First-principles data

V11Cr [Cmmm]; SevenNet-l3i5 (machine-learned potential) (remark: without LO-TO splitting); highest optical phonon frequency at Γ: 230 1/cm